| Crystal | Case | Theory | Ru 4d share of the extra electron's orbital in the fragmented anion [%] | C 2p share of the extra electron's orbital in the fragmented anion [%] | O 2p share of the extra electron's orbital in the fragmented anion [%] | C 2s share of the extra electron's orbital in the fragmented anion [%] | Share of the extra electron's orbital in the fragmented anion that lies outside the free atoms' occupied shells [%] | Root-mean-square radius of the extra electron's orbital in the fragmented anion [Å] |
|---|---|---|---|---|---|---|---|---|
| gaseous Ru(CO)4(SMe2) | name: tetracarbonyl(dimethyl sulfide)ruthenium | ωB97M-V//ωB97X-D3(BJ) | 35 | 29 | 13 | 12 | 8 | 2.0 |